Simulation summary

ferroelectric lithium tantalate, lanthanum substituting for tantalum, chemical potentials referenced to the elemental phases by rev-vdW-DF2 with HSE06 band edges (remark: not converged with the cell's size; not checked against measurements) => ΔHf (EF = E_VBM + Eg/2) 2.77 eV, most stable charge state with the Fermi level at midgap -2 e
amorphous indium gallium zinc oxide with an atomic ratio of In:Ga:Zn = 4:2:3, Ga atom (with a share of the trapped electrons; neighbours O at 1.82, 1.84 and 1.90 Å; nearest metal In at 2.90 Å; 1.59 Å from the defect) at an O vacancy (charge 0; the missing O was bonded to 2 In and 1 Ga; nearest metals Ga at 1.6 Å, In at 1.8 Å, In at 1.9 Å, In at 3.1 Å and Ga at 3.3 Å) by LAK ΔSCF on r²SCAN geometries (remark: not checked against measurements; a learned potential made the glass) => core-electron binding energy shift ΔCEBE of Ga 2p from the Ga mean in the defect-free film -0.08 eV
Cl-substituted, initially bare wurtzite ZnO(10-10) (0.7 O nm⁻² removed, 2 Cl added per O removed), 1.34 nm^2 surface supercell by r²SCAN+rVV10 => vacuum level offset between the modified and unmodified surfaces (modified minus unmodified), referenced to the bulk-like region of the slab 0.30 eV
copper, substitutional palladium dopant by r2SCAN (remark: the same calculation in PBEsol missed its lab check) => isotropic elastic dipole (positive for lattice expansion) 4.1 eV
C6H6 adsorbed on the Ir(111) surface by rev-vdW-DF2 (remark: this method missed its lab check on binding energies) => Gibbs adsorption energy within the harmonic approximation at 200 °C and 10 Pa -0.94 eV, Gibbs adsorption energy within the harmonic approximation at 300 °C and 10 Pa -0.66 eV, Gibbs adsorption energy within the harmonic approximation at 400 °C and 10 Pa -0.38 eV
corundum (aluminum oxide), carbon substituting for aluminum, q = +3, point group C1, approximately C3 by HSE06 at r²SCAN's lattice => mean separation of the defect's carbon atom from 3 neighbouring oxygen atoms 1.292 Å
IGZO (space group P2/m, no. 10), osmium substituting for gallium, ordered cations, spin moment of 2 μB in the +3 charge state and 1 μB in the +2 charge state by HISS + one-dimensional multiphonon theory with HSE06 coupling (remark: the carrier changes its orbital on the way; from an extrapolated curve; other routes probably dominate; such values missed their lab check badly, and real capture can be far faster) => electron trapping cross-section at 300 K, direct multiphonon mechanism, trap charge +3 before capture 2e-21 cm²
substitution of NH3 for H2O in aqueous [Co(NH3)3(H2O)3]²⁺ to form [Co(NH3)4(H2O)2]²⁺ by ωB97M-V/SMD//B3LYP-D4 with 12 explicit outer waters (remark: this method missed its lab check; the method's mean absolute error on like measurements is 1.8 log units) => base-10 logarithm of the binding constant K at 25 °C 2.5, standard reaction free energy ΔG° at 25 °C -14.3 kJ/mol
tetragonal (P42/nmc) ZrO2 doped with 6.25 at.% Ce (cation basis), Zr30Ce2O64 SQS supercell, one configuration, matched to the polar phase's (001) plane at 0% biaxial strain, own lowest-energy orientation by PBEsol (remark: the same calculation in r2SCAN+rVV10 missed its lab check) => tr(ε^S)/3 (static, relative) 55.9, ε⊥ at constant strain (4-fold axis in-plane) 73.0, smallest principal component of the clamped static dielectric tensor 20.4, intermediate principal clamped static permittivity ε^S 73.0, maximum principal static dielectric constant, strain-clamped 74.2
gas-phase dissociation Rh(NH2)(chd)⁺ → Rh(chd) + NH2⁺, chd: 1,3-cyclohexadiene by ωB97M-V//ωB97X-D3(BJ) (remark: not checked against measurements) => dissociation energy (T = 0 K) 7.47 eV
As_Sc defect 0.2 Å beneath the Al/Sc-terminated (111) surface of Al3Sc, As moves off-site on relaxation by rev-vdW-DF2 (remark: this method missed its lab check on pure metals) => As-on-Sc defect formation energy E_f (chemical potentials: gas-phase AsH3 − 3/2 H2 for As, elemental solid for Sc) 0.83 eV, segregation energy ΔE_seg referenced to a like site 4.9 Å beneath the surface (negative values favour this site) -1.26 eV
neon–silver neutral-atom pair in isolation, different orbitals for different spins, lowest state found by scalar-relativistic r²SCAN => S² expectation value at an internuclear distance of 0.2 Å 3.75, S² expectation value at an internuclear distance of 0.25 Å 3.75, S² expectation value at an internuclear distance of 0.3 Å 3.75, S² expectation value at an internuclear distance of 0.35 Å 3.75, S² expectation value at an internuclear distance of 0.4 Å 0.76, S² expectation value at an internuclear distance of 0.45 Å 0.76
the Σ25 (534)[11-2] symmetric tilt grain boundary in bcc W by r2SCAN (remark: this method missed its lab check) => specific grain boundary energy 2.560 J/m^2, GB excess volume per unit area 0.26 Å
clean germanium-terminated silicon (001) surface, 2×1, reaction P (second layer) + Ge (top layer) → P (top layer) + Ge (second layer) (direct exchange between the top two layers; the two bonded atoms swap places directly, with no adatom or vacancy to help), periodic surface cell, 2.36 nm² by r²SCAN+rVV10 (remark: not checked against measurements) => reaction energy (ΔE_rxn) -0.17 eV
bare Pt(111) slab, one impact of a neutral 14.3 eV Xe atom, incidence angle 45° from the surface normal, impact parameters 0.89 and 1.11 Å to two top-layer Pt atoms, slab at 0 K, depth measured from the topmost host atom, positive inward by r²SCAN molecular dynamics (remark: one trajectory, not a mean) => increase in potential energy at t = 291.2 fs 3.67 eV
O vacancy in the vicinity of the a-InGaZn4O7/a-Al2O3 interface, 6.7 Å into the amorphous InGaZn4O7 from interface 2, total charge +1, reaction: H in the O vacancy → the vacancy + H on a nearby anion by r2SCAN (remark: one path at one site in one model; the products have a lower arrangement; not checked against measurements) => energy of the transition state relative to the final state 1.56 eV, energy of the final state relative to the initial state -0.22 eV
wurtzite beryllia, beryllium vacancy defect, energetically preferred configuration in each charge state by HSE06 (remark: not checked against measurements) => defect level E(-1/-2) − Ev, hydrostatic strain with ΔV/V₀ = -1.5% 2.449 eV, defect level E(-1/-2) − Ev, hydrostatic strain with ΔV/V₀ = +1.5% 2.368 eV, (-1/-2) charge transition level above the VBM at -2% biaxial strain in the (001) plane 2.380 eV, (-1/-2) charge transition level above the VBM at +2% biaxial strain in the (001) plane 2.310 eV, Fermi level above EV at which the stable charge state changes between -1 and -2, for the lowest-energy defect orientation at -1% strain under uniaxial stress along [100] 2.409 eV, Fermi level above EV at which the stable charge state changes between -1 and -2, for the lowest-energy defect orientation at +1% strain under uniaxial stress along [100] 2.388 eV
gallium-doped ZrO2, monoclinic P21/c polymorph, 6.25% cation-site substitution, 1.56% of O sites vacant as compensation, Zr30Ga2O63 SQS supercell, one configuration, matched to the polar phase's (111) plane at +1% biaxial strain, own lowest-energy orientation by PBEsol (remark: not checked against measurements) => tr(ε^S)/3 (static, relative) 22.9, static permittivity normal to the film at fixed strain, with its long axis at about 55° to the film's normal, its twofold axis at about 55° to the film's normal and the normal within its obtuse angle 23.9, ε∞ (mean) 5.45, smallest principal component of the clamped static dielectric tensor 21.7, intermediate principal clamped static permittivity ε^S 22.6, maximum principal static dielectric constant, strain-clamped 24.5
tetragonal (P42/nmc) HfO2 with uncompensated O vacancies on 1.56% of the O sites, sharing the in-plane lattice of the polar phase's (111) film at 0% biaxial strain, in the orientation where its own energy is lowest, Hf32O63 computational cell by r²SCAN+rVV10 => volume per cation 32.89 Å^3, (σxx + σyy)/2 with z along the plane normal, tensile positive -0.1 GPa
amorphous indium gallium zinc oxide with an atomic ratio of In:Ga:Zn = 1:1:2, Ga atom (neighbours O at 1.82, 1.82, 1.87 and 1.88 Å; nearest metal Zn at 3.04 Å; 3.81 Å from the defect) at an O vacancy (charge +1; the missing O was bonded to 1 In, 1 Ga and 2 Zn; nearest metals In at 1.6 Å, Zn at 2.3 Å, Zn at 2.5 Å, Ga at 2.7 Å and Zn at 3.5 Å) by LAK on r²SCAN geometries (remark: a learned potential made the glass; this form is never the stable one in HSE06) => s-orbital spin population in the atom's PAW sphere -0.002 electrons, α minus β p-electron population in the atom's PAW sphere -0.003 electrons, net spin of d character in the atom's projector augmented-wave sphere 0.001 electrons
hydroxylated m-HfO2(-111) slab with 2.3 singly coordinated and 2.3 bridge-bonded OH groups per nm² of surface, surface Hf atom (bonded to 6 O, and to As of the adsorbate; 1.9 Å below the adsorbate-free surface's top heavy atom) beside intact adsorbed AsH3, at a coverage of 0.76/nm² by r²SCAN on r²SCAN+rVV10 geometries => ground-state Bader charge of Hf 2.61 e, Bader charge on core-ionised Hf, counting the hole's positive charge 2.72 e
gas-phase reaction MoO2Br2 + Si(NH2)(OSiH3)3 → MoO2(NH2)Br + SiBr(OSiH3)3, second reactant: a molecular model of an amino group on oxide; surface modeled: silicon oxynitride by transition-state theory with Eckart tunneling on ωB97M-V//ωB97X-D3(BJ) (remark: not checked against measurements; another of the model's groups binds in the highest saddle, which may lie too low) => log10 of the per-collision reaction probability at 100 °C in the high-pressure limit -12.4, log10 of the per-collision reaction probability at 200 °C in the high-pressure limit -11.7, log10 of the per-collision reaction probability at 300 °C in the high-pressure limit -11.2, log10 of the per-collision reaction probability at 400 °C in the high-pressure limit -10.8
shorted thin-film capacitor of wurtzite-structured AlN(0001) with Ti-terminated TiN(111) as top and bottom electrodes, tFE = 8 cation layers, TiN (rock salt) strained to the FE, abrupt interfaces, single domain by spin-polarized r²SCAN+rVV10 on geometries relaxed without spin (remark: the same calculation in r2SCAN+rVV10 missed its lab check; sensitive to spin; includes any change in the interface's bonding) => n-type SBH difference between polarization states (away from minus toward the electrode) -0.21 eV
bare Au(111), ordered monolayer of the phosphonic acid C12H27O3P (R-PO(OH)2 → RPO3* + H2, R = dodecyl), 3.92 molecules per nm², 2 per cell by rev-vdW-DF2 (remark: without the herringbone reconstruction) => number of gauche defects in the tails 0 per cell, average number of molecule–surface bonds 3 per molecule, mean molecule–substrate oxygen–gold bond distance 2.14 Å